Compound; Symmetry; Functional; Remark; Result
Na2O6TeTh; P42; HSE06 hybrid DFT; -; calculated band gap 4.73 eV
ZrNi4B; P6/mmm; r2SCAN meta-GGA; -; formation energy -0.44 eV per atom
titanium vanadium boride (TiVB3); Pmma; r2SCAN meta-GGA; -; formation energy -1.02 eV per atom
Cs2TlNbTe4; I-42m; r²SCAN+rVV10; -; formation energy -0.81 eV per atom
Ba-Pb compound Ba5Pb3; I4/mcm; r²SCAN+rVV10; -; "density 6.15 g/cm³; energy above competing phases 26 meV/atom; cohesive energy 3.29 eV/atom; states at Fermi level 0.25 per eV per atom"
Be5Ga2Te8; I-4m2; r2SCAN meta-GGA; -; "density 5.23 g/cm³; energy above competing phases 27 meV/atom; cohesive energy 3.28 eV/atom"
U3TiSb5; P63/mcm; r2SCAN meta-GGA; -; volume 25.6 Å³ per atom
lead titanium fluoride (PbTi2F10); P-1; r2SCAN meta-GGA; -; formation energy -3.42 eV per atom
sodium rhenium oxide (Na5ReO6); C2/m; HSE06 hybrid DFT; -; calculated least direct gap 3.74 eV
Cu2MgTe2; R-3m; r²SCAN+rVV10; -; volume 22.2 Å³ per atom
Dy-Pd-Ga compound DyPd2Ga; P63/mmc; GGA-PBE; 4f moments left out; magnetic moment 0.00 μB per atom
BIBO (BIBO); -; HSE06 hybrid DFT; -; magnetic moment 0.00 μB per atom
elpasolite (dipotassium sodium aluminum hexafluoride); -; r2SCAN meta-GGA; -; calculated band gap 8.19 eV
half-Heusler HfRhSb; -; GGA-PBE; -; magnetic moment 0.00 μB per atom
sodium praseodymium manganese oxide (NaPrMn2O6); Cmmm; r2SCAN meta-GGA; -; "density 5.82 g/cm³; energy above competing phases 14 meV/atom"
FO5TiTlW; Ima2; r2SCAN meta-GGA; -; volume 15.4 Å³ per atom